Simulation summary

O vacancy with added 2 F near the interface of SiO2 on Si(001) (model 2), 1.4 Å deep in a-SiO₂, measured from interface 1 by DFT-HSE06 (remark: one site in one model; not checked against measurements) → binding energy of 2 F relative to free atoms (positive = bound), in charge state 0 before and after 10.03 eV, energy released on binding 2 free F atoms, EF = E_VBM of Si 10.03 eV, energy to remove 2 F atoms to the free-atom limit, Fermi level at the Si midgap 10.03 eV, binding energy vs. 2 free F atoms (bound if > 0), Fermi energy at the conduction-band minimum of Si 10.03 eV
a-InGaZnO (In:Ga:Zn = 3:1:1), In atom (bonded to 5 O; to 6 O without the defect; 2.48 Å from the defect) at an O vacancy with one H 2.9 Å away (charge -1; as H on metal; the missing O was bonded to 2 In, 1 Ga and 1 Zn; the metals nearest to the vacant site are In at 1.4 Å, Ga at 1.7 Å, In at 2.5 Å, Zn at 2.5 Å and In at 3.6 Å) by LAK on r²SCAN geometries (remark: such values missed their lab check, which had only other elements; a learned potential made the glass; metals trap two of the electrons, and in HSE06 such forms are almost never as stable as charge +1) → nuclear quadrupole interaction constant C_Q(¹¹⁵In) -107 MHz
Ge₃N₄ (trigermanium tetranitride) in No. 176, β-Si₃N₄ structure, uniaxial tensile stress along [21̄1̄0] by DFT-r2SCAN → frequency of the softest non-translational phonon mode in a small supercell under 17.5% tensile strain (negative values denote imaginary modes) 2.84 THz
hydroxylated HfO₂ (monoclinic) (1̄11), 2.3 terminal + 2.3 bridging OH/nm^2, reaction Cr(CO)6 → Cr(CO)5* + CO (neutral ligand's displacement), lateral cell area of 1.31 nm² by r²SCAN+rVV10 → ZPE(TS) − ZPE(separated reactants) -0.04 eV, zero-point energy correction to the reaction energy from the separated reactants to the separated products -0.04 eV
short-circuited TaN(111)/Hf₀.₅Zr₀.₅O₂(001)/TaN(111) capacitor with a polar Pca2_1 film and Ta-terminated electrodes, 8 cation planes thick, ordered alloy, rock-salt TaN strained to fit the film, abrupt single-domain model, polarization counted from cubic fluorite, with 1/2 O removed for each outermost cation at its top interface by PBEsol on r²SCAN+rVV10 geometries (remark: not checked against measurements; an electrode reconstructed) → difference in electron barrier height averaged over both contacts (upward minus downward polarisation) -0.69 eV, Eup − E_down per unit area 0.13 J m-2
Si-site P complexed with H in the vicinity of the Si(001)–HfO₂ interface, distance from interface 1 3.1 Å, within Si, upper (001) face adjoining HfO₂ by TASK (remark: one site in one model; a metastable level in HSE06; its depth differs with its charge; the same calculation in HSE06 missed its lab check) → defect level (+1/0) above EV of silicon 0.14 eV
TaSi2 in P6222, dissolved Nb, rich limits set by the pure elements or spontaneous vacancies, ignoring other compounds by RPBE on r²SCAN geometries (remark: the same calculation in r2SCAN missed its lab check; this route is in doubt) → activation energy for Ta-vacancy-mediated diffusion at equilibrium under Ta-rich conditions, referenced to the most stable site 8.27 eV, equilibrium activation energy for diffusion by the Ta vacancy mechanism, relative to its most stable site (Si-rich limit) 6.94 eV
gas-phase ligand exchange between Ti(CH₃)Cl₃ and SiH(CH₃)₃ to form TiH(CH₃)Cl₂ and SiCl(CH₃)₃ by ωB97X-D3(BJ) → d(Ti–H) of the new bond in the first product 1.68 Å, MBO of the newly formed Ti–H bond in product 1 0.97, Hirshfeld charge of Ti in the first product 0.47 e, Si–Cl internuclear separation for the new bond in the second-listed product 2.08 Å, Si–Cl Mayer bond order in the second product (new bond) 1.09, partial atomic charge of silicon in the second product (Hirshfeld method) 0.39 e